Simulation summary

When GaSr2SbP (#11) is calculated with MACE-MPA-0 (machine-learned potential), the volume is 30.5 Å³/atom.

We ran PBEsol on Li6NCl3 (#164) and found that its static dielectric constant is 10.3.

When the (001) ZnSnO2 surface (#2) (22.2 Å slab) is calculated with HLE16, the electron affinity is 4.00 eV.

We ran rVV10 on the point defect Vac_V^0 (next to 1 S and 5 Se) in V2Mo2S5Se3 (#6) (24-atom host supercell) (remark: doubtful: the cell, or its vacuum, may be too small for this result) and found that its density of states within about 0.4 eV of the Fermi level is 0.430 states/eV per atom.

We ran r2SCAN on the point defect Co_Ac^0 in SnCoAc2O6 (#12) (30-atom host supercell) (remark: not the ground state) and found that its mean outward shift of the defect site's first shell of neighbours is -0.097 Å and its largest shift of a host atom is 0.222 Å.

We ran HISS on the (010) surface of Pd5Au2Zn2 (C2/m) (6.0 Å film) and found that its computed band gap is 0.00 eV.

When the point defect Ga_Fe^0 (14-fold site) in GaFe8 (#139) (27-atom host supercell) is calculated with r2SCAN (remark: doubtful: the result may have an error that comes from the set-up or the analysis), the mean outward shift of the defect site's first shell of neighbours is 0.011 Å.

When the point defect V_Ni^0 in NiK3O2 (#92) (supercell size: 24 atoms, reference: pure elements) is calculated with PBEsol, the formation energy is 1.01 eV.

We ran PBEsol on the point defect F_S (site 1 of 3) in Hf3Sr2S8 (#12) (1/16 substitution) and found that its computed widest gap near the Fermi level is 1.657 eV and its computed gap between filled and empty levels is 0.000 eV.

When SnGaIr4U4 (#83) is calculated with r2SCAN, the computed band gap is 0.00 eV.

When the (11-20) surface of KBiSSe (R3m) (10.4 Å film) is calculated with r2SCAN, the computed smallest direct gap is 1.646 eV.

When the point defect V_Al^0 (site 1 of 2) in Al2BaS4 (#125) (28-atom host supercell) is calculated with PBEsol, the net spin moment of the cell is 1 μB and the largest spin moment on one atom is 0.283 μB.

When In2CuPSe2 (#119) is calculated with r2SCAN, the lattice constant a is 4.150 Å, the lattice constant c is 17.41 Å, the density is 5.341 g/cm³, the mean distance to the nearest neighbour is 2.489 Å and the shortest distance between two atoms is 2.429 Å.

When AuZr4C2As (#187) is calculated with HSE03, the density of states within about 0.4 eV of the Fermi level is 0.443 states/eV per atom.

When the (100) Pt2CoCr surface (#139) (3.7 Å slab) is calculated with PBEsol (remark: not the ground state), the surface energy is 2.64 J/m2.

We ran HSE12 on a 2D sheet of WSTe (#51) (N = 3 layers) and found that its computed smallest direct gap is 1.776 eV.

When Ga3Ni2Ca3 (#12) is calculated with MACE-MPA-0 (machine-learned potential), the volume is 21.9 Å³/atom.

We ran PBEsol on the point defect N_O (next to 3 Sc and 1 Zn) in GaZnScO4 (#160) (1/16 substitution) and found that its substitution energy is 5.44 eV.

When VNiO4 (#15) is calculated with BLYP, the largest spin moment on one atom is 0.744 μB.

We ran r2SCAN on a neutral Au-on-In antisite (13-fold site) in Ni6AuAg3In2 (P3m1) (36-atom cell) and found that its mean outward shift of the defect site's first shell of neighbours is -0.018 Å and its largest shift of a host atom is 0.085 Å.

When Sc8As3Te4S (#166) is calculated with vdW-DF3-opt1, the density of states within about 0.4 eV of the Fermi level is 0.495 states/eV per atom.

When the (110) InZnHf2 surface (#123) (8.5 Å slab) is calculated with HISS, the work function is 4.03 eV.

We ran r2SCAN on the point defect Se_As in ordered ScAs0.25Sb0.75 (#65) (1/4 substitution) and found that its lattice constant a is 8.195 Å, its lattice constant b is 11.57 Å, its lattice constant c is 4.083 Å, its mean distance from the doped site to its 6 nearest neighbours is 2.878 Å and its change in volume per atom is 0.096 %.

We ran r2SCAN on a neutral Ru vacancy (next to 7 Al, 1 P and 6 Ru) in Ru6Al5P (Immm) (24-atom cell, from the pure elements) and found that its formation energy is 1.79 eV.

When MgNi3 (P-4m2) is calculated with HISS, the density of states within about 0.4 eV of the Fermi level is 0.528 states/eV per atom.

We ran PBEsol on ordered Si0.5Ge8.5C (#6) (large pair separation) and found that its density of states within about 0.4 eV of the Fermi level is 0.098 states/eV per atom and its interaction energy of the pair (negative for attraction) is 0.003 eV.

We ran HSE03 on a 2D sheet of PdVTe4 (#8) (N = 2 layers) (remark: doubtful: this k-mesh is coarse for a metal) and found that its work function is 4.76 eV.

When Mg3Cd4ZnO8 (Pmm2) is calculated with PBEsol, the computed widest gap near the Fermi level is 0.513 eV and the computed gap between filled and empty levels is 0.513 eV.

When In2Hf6N (#225) is calculated with r2SCAN, the bulk modulus is 137 GPa.

We ran r2SCAN+D3(BJ) on the (100) surface of CuNb2O6 (P-1) (14.6 Å film) (remark: not the ground state) and found that its largest spin moment on one atom is 0.692 μB.

When AuHf4GeN2 (#187) is calculated with r2SCAN, the lattice constant a is 3.240 Å, the lattice constant c is 13.64 Å, the density is 13.55 g/cm³, the mean distance to the nearest neighbour is 2.398 Å and the shortest distance between two atoms is 2.234 Å.

When the point defect Cd_Zn in ZnCu2O4 (#141) (1/4 substitution) is calculated with HSE06 (remark: not the ground state), the substitution energy is 1.31 eV.